Calculated properties

A neutral native Cl interstitial in ZnBaCl4 (space group Pbcn) (cell size N_atoms = 24) was studied in r²SCAN, where its calculated largest Eg near the Fermi energy equals 3.655 eV.

Se incorporated on the Br sublattice (site 1 of 4) in MoBr3 (molybdenum tribromide) (space group Pmmn) (1 of 24 replaced) was studied in HSE06, where its calculated largest Eg near the Fermi energy equals 1.680 eV, its calculated energy gap between occupied and unoccupied states equals 1.680 eV, its net μ_spin per cell equals 1 μB and its largest on-site spin moment equals 2.287 μB.

When undoped ZnTe (cubic, F-43m) is measured, the band gap is 2.2 eV (298 K). C incorporated on the Zn sublattice in ZnTe (zinc telluride) (space group P6_422) (1 of 12 replaced) was studied in DD-r²SCANH, where its calculated largest Eg near the Fermi energy equals 1.171 eV and its calculated energy gap between occupied and unoccupied states equals 1.171 eV.

A neutral In vacancy (site 2 of 3) in ScInN2 (space group P4mm) (48-atom cell) was studied in vdW-DF2 (remark: doubtful: a missing or small moment may come from starting with too little spin, or none), where its calculated largest Eg near the Fermi energy equals 0.482 eV.

Within PBEsol, α-SrSiO3 (space group C2/c) is found to have a calculated largest Eg near the Fermi energy of 4.662 eV and a calculated energy gap between occupied and unoccupied states of 4.662 eV.

Within HSE06, a neutral native Cr interstitial in CrMgF6 (space group P312) (cell size N_atoms = 24) is found to have a calculated largest Eg near the Fermi energy of 4.392 eV, a calculated energy gap between occupied and unoccupied states of 4.392 eV, a net μ_spin per cell of 12 μB and a largest on-site spin moment of 2.594 μB.

As incorporated on the O sublattice (3-fold site) in AlIn2ScO6 (space group C2/m) (1 of 24 replaced) was studied in HSE06, where its calculated largest Eg near the Fermi energy equals 1.458 eV, its calculated energy gap between occupied and unoccupied states equals 1.458 eV, its net μ_spin per cell equals 1 μB and its largest on-site spin moment equals 0.346 μB.

Within r²SCAN+D4, P incorporated on the Sb sublattice (site 4 of 5) in Al6AsSb5 (space group Cm) (1 of 30 replaced) is found to have a calculated largest Eg near the Fermi energy of 1.330 eV and a calculated energy gap between occupied and unoccupied states of 1.330 eV.

Within WC, a neutral Pt vacancy (next to 1 S and 5 Te) in a sheet of Pt2STe3 (36-atom cell) (remark: doubtful: the cell, or its vacuum, may be too small for this result) is found to have a calculated largest Eg near the Fermi energy of 0.741 eV and a calculated energy gap between occupied and unoccupied states of 0.741 eV.

A neutral Cd antisite on the Zn site (site 3 of 5) in ordered Cd0.375Zn0.625S0.625Se0.375 (space group Cm) (cell size N_atoms = 32) was studied in HSE06, where its calculated largest Eg near the Fermi energy equals 2.276 eV and its calculated energy gap between occupied and unoccupied states equals 2.276 eV.

As incorporated on the Sc sublattice (site 1 of 2) in ScY3O6 (space group R-3) (1 of 4 replaced) was studied in DD-r²SCANH, where its calculated largest Eg near the Fermi energy equals 5.087 eV and its calculated energy gap between occupied and unoccupied states equals 5.087 eV.

Within vdW-DF2, Ruddlesden-Popper Ba2ZrO4 (space group I4/mmm) is found to have a calculated largest Eg near the Fermi energy of 3.189 eV and a calculated energy gap between occupied and unoccupied states of 3.189 eV.

In experiments on undoped WS2 (P63/mmc), the band gap is 1.32 eV (indirect, bulk). Within HSE06+D3(BJ), Te incorporated on the W sublattice in tungstenite (tungsten disulfide) (space group P6_3/mmc) (1 of 8 replaced) is found to have a calculated largest Eg near the Fermi energy of 0.439 eV and a calculated energy gap between occupied and unoccupied states of 0.127 eV.

When MoO3 (α) is measured, the band gap is 3.0 eV (approximate, reported values vary from 2.7 to 3.2 eV). β′-molybdenum trioxide was studied in HSE06 (remark: doubtful), where its calculated largest Eg near the Fermi energy equals 2.703 eV and its calculated energy gap between occupied and unoccupied states equals 2.703 eV.

Within HSE06, Ge incorporated on the B sublattice in Ca3BSbO3 (space group P6_3/mmc) (1 of 6 replaced) is found to have a calculated largest Eg near the Fermi energy of 1.873 eV, a calculated energy gap between occupied and unoccupied states of 0.769 eV, a net μ_spin per cell of 1 μB and a largest on-site spin moment of 0.112 μB.

Within LDA, SnHfS4 (space group P3m1) is found to have a calculated largest Eg near the Fermi energy of 0.971 eV and a calculated energy gap between occupied and unoccupied states of 0.971 eV.

Na substituting for Zn in Cu2ZnSnS4 (space group I-4) (1 in 4) was studied in r²SCAN, where its calculated largest Eg near the Fermi energy equals 0.644 eV and its calculated energy gap between occupied and unoccupied states equals 0.000 eV.

Within HSE06, ordered Sc0.5Al0.5N (space group Pmm2) is found to have a calculated largest Eg near the Fermi energy of 1.940 eV and a calculated energy gap between occupied and unoccupied states of 1.940 eV.

Within HSE06, a neutral missing N atom (site 5 of 7) in Ga3In4N7 (space group R3m) (cell size N_atoms = 42) is found to have a calculated largest Eg near the Fermi energy of 1.064 eV, a calculated energy gap between occupied and unoccupied states of 0.000 eV, a net μ_spin per cell of 1 μB and a largest on-site spin moment of 0.053 μB.

Within DD-RSH-CAM, a neutral Hf interstitial in La2HfZrO7 (space group Imma) (44-atom cell) is found to have a calculated largest Eg near the Fermi energy of 3.461 eV and a calculated energy gap between occupied and unoccupied states of 3.216 eV.

A neutral missing As atom in TeAsI (space group C2/m) (cell size N_atoms = 36) was studied in HSE06+D3(BJ), where its calculated largest Eg near the Fermi energy equals 0.584 eV, its calculated energy gap between occupied and unoccupied states equals 0.260 eV and its largest on-site spin moment equals 0.401 μB.

Pb incorporated on the In sublattice (site 2 of 3) in ordered In0.375Ga0.5Al0.125N (space group R3m) (1 of 9 replaced) was studied in HSE06 (remark: doubtful), where its calculated largest Eg near the Fermi energy equals 0.592 eV, its net μ_spin per cell equals 0.500 μB and its largest on-site spin moment equals 0.154 μB.

A sheet of Bi2S2Se was studied in LDA, where its calculated largest Eg near the Fermi energy equals 0.883 eV and its calculated energy gap between occupied and unoccupied states equals 0.883 eV.

Experimentally, undoped GeS2 (phase not stated) has a band gap of 3.4 eV. Within LAK, Si incorporated on the Ge sublattice in GeS2 (germanium disulfide) (space group I-42d) (1 of 16 replaced) is found to have a calculated largest Eg near the Fermi energy of 3.274 eV and a calculated energy gap between occupied and unoccupied states of 3.274 eV.